Crystal; Space group; Case; Theory; Remark; Result; observed
Sc2Ru4GaAl; P4/mmm; Cd substituting for Ga, 1 in 4; HSE06; -; electronic DOS in a window of about ±0.4 eV centered on the Fermi energy 0.714 states/eV per atom; -
Zr5Te2S2; C2/m; -; SCAN+rVV10; doubtful: it includes the strain energy of another functional's geometry; formation energy referenced to the I4/m phases of Zr5Te4 and Zr5S4 -12.90 meV atom⁻¹; -
ScRh2NiB; P4/mmm; neutral Rh vacancy, 30-atom cell, from the pure elements; HSE06; doubtful: it includes the strain energy of another functional's geometry; formation energy E_f 2.63 eV; -
Ti-Pd-Al compound Ti3PdAl2; Cmmm; (100)-oriented surface, 3.8 Å film; r2SCAN; -; electron work function 3.87 eV; -
Cd3HgSe4; Pm; neutral Se vacancy (site 3 of 4), 32-atom cell, from the pure elements; BEEF-vdW; doubtful: it includes the strain energy of another functional's geometry; formation energy E_f 1.19 eV; -
Y-Zn-Sn compound Y6Zn5Sn; C2/m; In_Zn center (site 2 of 3), 1 in 10; r2SCAN; -; "length of lattice vector a 8.851 angstrom; lattice constant b 15.37 angstrom; lattice parameter c 5.116 angstrom; mean dopant–neighbour distance over the 8 closest atoms 3.186 angstrom; ΔV_atom/V_atom 1.393 %"; -
ditantalum nitride; P-31m; Na_Ta center, 1 in 18; PBEsol; -; electronic DOS in a window of about ±0.4 eV centered on the Fermi energy 0.325 states/eV per atom; -
CsSrTeF; P4/nmm; -; HSE06; -; calculated band-gap energy 1.83 eV; -
Mg2HfZr3N6 (magnesium hafnium zirconium nitride); C2/m; -; SevenNet-0 (machine-learned potential); -; volume per atom 11.8 Å3/atom; -
Nb2W2S7Se; P1; neutral Se-on-S antisite (site 5 of 7), 24-atom cell; LDA; -; electronic DOS in a window of about ±0.4 eV centered on the Fermi energy 0.494 states/eV per atom; -
anatase titanium dioxide; I4_1/amd; H_O center, 2.78% H; r2SCAN+rVV10; -; "calculated maximum gap around the Fermi energy 2.620 eV; calculated HOMO-LUMO energy gap ΔE_HL 0.000 eV"; undoped TiO2 (anatase, I41/amd): band gap 3.3 eV (approximate value)
Y6As5Bi; C2/m; -; MACE-MPA-0 (machine-learned potential); -; lowest ω_opt(Γ) (< 0 if imaginary) 73.84 cm-1; -